## originally adsorbate-free Si(100) with buckled dimer rows in p(2×2) order, with 0.8 HF nm⁻² added by adsorption, reaction HF(g) → HF(surface, split or whole), 1.18 nm^2 surface supercell
RPA@PBEsol//r²SCAN+rVV10 results
remark: r2SCAN+rVV10 missed its lab check on metals
ΔE<sub>r</sub> averaged over coverage from 0 to this value: -2.91 eV

## anatase TiO2 with 2 Sc for Ti and 2 Ta for Ti in 8 formula units, lowest arrangement found, stress-free, space group P-1, the ideal anatase cell's axes a ≤ b
DFT-LDA results
remark: the same calculation in r2SCAN+rVV10 missed its lab check
frequency of the a-polarised soft phonon: 98 cm-1
soft-mode frequency along the b axis: 52 cm-1
frequency of the c-polarised soft phonon: 370 cm-1
soft-mode fraction of the ionic dielectric constant along a: 0.70
b-axis soft-mode contribution normalized to the b-axis ionic dielectric constant: 0.20
Δε<sub>soft</sub>/ε<sub>ion</sub> along c: 0.36